Simulation summary

Compound, System, Functional, Remark, Result
P42/nmc ZrO2(101) on P-3m1 Ge2Sb2Te5(0001), -, r²SCAN+rVV10 with HSE06 band edges, -, valence band step from the substrate to the film -3.39 eV; conduction band step from the substrate to the film 1.97 eV
gold (111) on titanium disilicide (001) (C49 structure), -, r²SCAN+rVV10, -, work of separation 2.48 J m-2; metal–substrate work of adhesion W_a (not exceeding 2σ_metal) 2.45 J m-2; equilibrium contact angle 0 degrees; equilibrium interfacial distance d_0 1.91 angstrom
copper diselenide (010)/ScAl3N4 (010) [wurtzite (11-20)] junction, -, r²SCAN+rVV10, this method failed a lab check: work of separation, work of separation 0.77 J m-2
aluminum nitride (10-10) contacted by molybdenum disilicide, -, r²SCAN with HSE06 band edges, this method failed its lab check, electron Schottky barrier 2.19 eV; hole Schottky barrier 3.42 eV
monoclinic hafnium oxide (10-1)/molybdenum (110) junction, -, r²SCAN+rVV10, an idealized interface; this method failed its lab check, inverse interfacial capacitance density including ionic relaxation -0.4 m²/F; additional equivalent oxide thickness (EOT) including ionic relaxation -0.1 angstrom
RuAl2 (101)/titanium dioxide (101) (I41/amd) junction, -, r²SCAN+rVV10, -, work of separation 1.30 J m-2; shortest nearest-neighbour distance across the interface 1.81 angstrom; dipole potential step across the interface -0.48 eV
crystalline WAlC2/alumina, -, r²SCAN with HSE06 band edges, a learned potential made the glass; doubtful, hole Schottky barrier 4.012 eV
aluminum (111) on yttrium orthoaluminate (100) (orthorhombic perovskite structure), -, r²SCAN+rVV10 with HSE06 band edges, -, electron Schottky barrier 2.79 eV
SiGe (001) contacted by Re3B, -, r²SCAN with HSE06 band edges, this method failed its lab check, electron Schottky barrier 0.67 eV; hole Schottky barrier 0.36 eV
iridium (001) on lithium carbonate (001) (zabuyelite structure), -, r²SCAN+rVV10, this method failed a lab check: a work of adhesion's change between two substrates, work of separation 0.51 J m-2; metal–substrate work of adhesion W_a (not exceeding 2σ_metal) 0.51 J m-2; equilibrium contact angle 149 degrees
aluminum nitride (0001) contacted by ScPt3, -, r²SCAN with HSE06 band edges, this method failed its lab check, electron Schottky barrier 3.06 eV; hole Schottky barrier 2.55 eV
P6/mmm NdGa2(10-11) on F-43m BAs(110), -, r²SCAN+rVV10, -, shortest nearest-neighbour distance across the interface 2.18 angstrom; dipole potential step across the interface -1.20 eV
protactinium (110)/MgO2H2 (0001) junction, -, r²SCAN+rVV10, -, shortest nearest-neighbour distance across the interface 2.89 angstrom; dipole potential step across the interface 1.68 eV
silver (001) on niobium pentoxide (110) (B-type pentoxide structure), -, r²SCAN+rVV10, -, equilibrium interfacial distance d_0 2.14 angstrom
silver (001) on potassium bromide (110) (rock salt structure), -, r²SCAN+rVV10, -, equilibrium interfacial distance d_0 2.83 angstrom
"GeSn (Sn content 9.375%)/Zn0.5Cd0.5S0.25Se0.75 heterojunction, strained to In0.6875Al0.3125P (110)", -, HSE06+SOC, this method failed a lab check: barrier for electrons, conduction band step from the first layer to the second layer -0.012 eV
"gold contact on GaAs, Au(001)/GaAs(001), with sulfur on the arsenic site at the interface", incorporated dose: 1.56x10^14 at/cm2, DFT-HSE06, the reference site may not be converged; a lone dopant may differ; an idealized interface; the same calculation in r2SCAN failed its lab check on Si and Ge, E(solute at interface) − E(solute in bulk GaAs) -0.97 eV
Ti0.6B0.4O1.31N0.33/gallium nitride interface, -, DFT-r2SCAN, a learned potential made the glass, gate dielectric density 2.770 g/cm³; high-frequency dielectric constant of the insulator 4.083
"ZnMgS (Zn content 43.75%)/Hg0.3125Zn0.625Mg0.0625S heterojunction, strained to GaAs (001)", -, HSE06+SOC, -, conduction band step from the first layer to the second layer -1.055 eV; valence band step from the second layer to the first layer -0.667 eV; calculated energy gap of the first layer 3.779 eV; calculated energy gap of the second layer 2.058 eV
"cadmium tin phosphide (100)/cubic copper(I) iodide (100) stack, lattice match 2", -, r²SCAN+rVV10 with dielectric-dependent hybrid r²SCAN band edges, not checked against measurements, valence band step from the substrate to the film 0.41 eV; conduction band step from the substrate to the film -1.24 eV
ThNi2 (10-10)/silicon disulfide (010) junction, -, r²SCAN+rVV10, -, shortest nearest-neighbour distance across the interface 2.16 angstrom; dipole potential step across the interface -0.60 eV
PbTiO3/La0.5Bi0.5ScO3 on PbTiO3(001), -, a dielectric-dependent hybrid+SOC, this method failed a lab check: barrier for electrons, conduction band step from the first layer to the second layer 1.183 eV
Al0.7Ga0.3O1.5/gallium nitride interface, -, r²SCAN with hybrid band edges, a learned potential made the glass, valence band discontinuity (barrier for holes) 1.311 eV
PdHg (111)/boron subphosphide (10-11) junction, -, r²SCAN+rVV10, -, shortest nearest-neighbour distance across the interface 2.13 angstrom; dipole potential step across the interface -1.13 eV
"crystalline AuRu/hafnium oxide, with 4.5 interfacial O atoms per nm²", -, DFT-r2SCAN, a learned potential made the glass; this method failed its lab check, effective work function 5.616 eV
tantalum diantimonide (001)/PbTi3O7 (100) junction, -, r²SCAN+rVV10, this method failed a lab check: work of separation, work of separation 1.68 J m-2
Pt2Ge (10-11)/InGaO3 (10-12) junction, -, r²SCAN+rVV10, this method failed a lab check: work of separation, work of separation 1.72 J m-2
Nb3Te on diamond(110), -, DFT-r2SCAN, -, specific interfacial energy 3.11 J m-2
Cl interstitial at the NiGe(101)/Ge(111) interface, incorporated dose: 0.9x10^14 at/cm2, DFT-r2SCAN, another sort of site lies lower; the Fermi level reaches a band edge; an idealized interface; this method failed its lab check, n-SBH shift relative to the undoped interface 0.08 eV
indium arsenide (001) contacted by AuCu, -, DFT-r2SCAN, -, specific interfacial energy 0.53 J m-2
neodymium tantalate/gallium nitride interface, -, DFT-r2SCAN, a learned potential made the glass, gate dielectric density 7.348 g/cm³; high-frequency dielectric constant of the insulator 4.056
O interstitial at the ZrSi2(010)/Si(001) interface, incorporated dose: 0.42x10^14 at/cm2, DFT-r2SCAN, an idealized interface; this method failed its lab check, n-SBH shift relative to the undoped interface -0.01 eV